First-principles data

compound & case & theory & result \\
\hline
first intermediate in the aqueous cleavage of the Si-O bond of Si-OH at a corner of the cage Si4O6, whose other corners bear H (a cluster model of SiO2) by H3PO4 & 3 further explicit waters, etchant at 1 mol/L, associative path; at this point: adduct & B3LYP-D4/C-PCM & distance between the central Si and the leaving O 1.671 Å \\
the third transition state in the aqueous cleavage of the Si-O bond of SiF3-OSi(OH)F2 (a cluster model of SiO2) by HF & 3 further explicit waters, etchant at 1 mol/L, associative path; at this point: H transfer & B3LYP-D4/C-PCM & distance between the central Si and the leaving O 1.859 Å; magnitude of the imaginary vibrational frequency 371 cm-1 \\
third transition state in the aqueous cleavage of the Si-O bond of Si(OPO(OH)2)(OSiH3)2-OSiH3 (a cluster model of SiO2) by HF with H3O⁺ & 3 further explicit waters, etchant at 1 mol/L, its parts already together, associative path; at this point: Si-O breaks & B3LYP-D4/C-PCM & distance between the central Si and the leaving O 2.144 Å; magnitude of the imaginary vibrational frequency 70 cm-1 \\
second transition state in the aqueous cleavage of the Si-O bond of Si(CH3)2(OH)-OH (a cluster model of a low-k organosilicate) by HF2⁻ & 3 further explicit waters, etchant at 1 mol/L, associative path; at this point: Si-O breaks & B3LYP-D4/C-PCM & distance between the central Si and the leaving O 2.325 Å; magnitude of the imaginary vibrational frequency 100 cm-1 \\
second transition state in the aqueous cleavage of the Si-O bond of Si(NH2)(OH)2-OSiH3 (a cluster model of silicon oxynitride) by water (helped by H3PO4) & 3 further explicit waters, etchant at 1 mol/L, associative path; at this point: H transfer & B3LYP-D4/C-PCM & distance between the central Si and the leaving O 1.654 Å; magnitude of the imaginary vibrational frequency 514 cm-1 \\
intermediate in the aqueous cleavage of the Si-O bond of Si(CH3)3-OSi(OH)3 (a cluster model of a silylated oxide or low-k film) by F⁻ with NH4⁺ & 3 further explicit waters, etchant at 1 mol/L, its parts already together, associative path; at this point: adduct & B3LYP-D4/C-PCM & distance between the central Si and the leaving O 1.860 Å; interatomic distance between Si and F in the new bond 1.952 Å; angle between the newly bound group and the leaving group at the reaction center 174 ° \\
second transition state in the aqueous cleavage of the Si-O bond of SiF2-O in the ring SiF2O(SiH2O)4 (a cluster model of SiO2) by H3PO4 & 3 further explicit waters, etchant at 1 mol/L, associative path; at this point: H transfer & B3LYP-D4/C-PCM & distance between the central Si and the leaving O 1.826 Å; magnitude of the imaginary vibrational frequency 600 cm-1 \\
transition state in the aqueous cleavage of the Si-O bond of Si(OSiH3)2(CH3)-OSiH3 (a cluster model of a low-k organosilicate) by HF with H3O⁺ & 3 further explicit waters, etchant at 1 mol/L, its parts already together, direct path with no adduct; at this point: Si-F forms, Si-O breaks and 3 H transfers & B3LYP-D4/C-PCM & distance between the central Si and the leaving O 1.760 Å; magnitude of the imaginary vibrational frequency 180 cm-1; interatomic distance r(Si-F) for the developing bond 2.109 Å; angle of the bond being formed to the leaving-group bond 176 ° \\
second intermediate in the aqueous cleavage of the Si-O bond of Si(OH)3-OPO(OH)2 (a cluster model of phosphosilicate glass) by acid hydrolysis with H3O⁺ & 3 further explicit waters, etchant at 1 mol/L, associative path; at this point: adduct & B3LYP-D4/C-PCM & distance between the central Si and the leaving O 1.823 Å \\
the third transition state in the aqueous cleavage of the Si-O bond of SiF3-OSi(NH2)3 (a cluster model of silicon oxynitride) by water & 3 further explicit waters, in pure water, associative path; at this point: H transfer & B3LYP-D4/C-PCM & distance between the central Si and the leaving O 1.812 Å; magnitude of the imaginary vibrational frequency 523 cm-1 \\
the intermediate in the aqueous cleavage of the Si-O bond of Si(OSiH3)(OH)2-OSiH3 (a cluster model of SiO2) by NH2O⁻ & 3 further explicit waters, etchant at 1 mol/L, associative path; at this point: adduct & B3LYP-D4/C-PCM & distance between the central Si and the leaving O 1.699 Å \\
second transition state in the aqueous cleavage of the Si-O bond of Si(OH)3-OH by acid hydrolysis with H3O⁺ & 3 further explicit waters, etchant at 1 mol/L, associative path; at this point: Si-O breaks and H transfer & B3LYP-D4/C-PCM & distance between the central Si and the leaving O 2.028 Å; magnitude of the imaginary vibrational frequency 478 cm-1 \\
the second transition state in the aqueous cleavage of the Si-O bond of Si(OSiH3)F2-OSiH3 (a cluster model of SiO2) by water (helped by H3PO4) & 3 further explicit waters, etchant at 1 mol/L, associative path; at this point: H transfer & B3LYP-D4/C-PCM & distance between the central Si and the leaving O 1.651 Å; magnitude of the imaginary vibrational frequency 350 cm-1 \\
the fourth transition state in the aqueous cleavage of the Si-O bond of SiF3-OSiH3 (a cluster model of SiO2) by NH3 & 3 further explicit waters, etchant at 1 mol/L, associative path; at this point: Si-O breaks & B3LYP-D4/C-PCM & distance between the central Si and the leaving O 2.827 Å; magnitude of the imaginary vibrational frequency 60 cm-1 \\
gaseous SiOFBr⁻ & doublet, anion of: bromofluorooxosilicon & ωB97X-D3(BJ) & Si-O internuclear distance 1.544 Å; Si-F internuclear distance 1.643 Å; Si-Br internuclear distance 2.360 Å; θ(Br–Si–F) 99 °; θ(Br–Si–O) 115 °; θ(F–Si–O) 117 ° \\
fourth transition state in the aqueous cleavage of the Si-O bond of Si(OSiH3)2F-OSiH3 (a cluster model of SiO2) by water & 3 further explicit waters, in pure water, associative path; at this point: Si-O breaks & B3LYP-D4/C-PCM & distance between the central Si and the leaving O 2.281 Å; magnitude of the imaginary vibrational frequency 127 cm-1 \\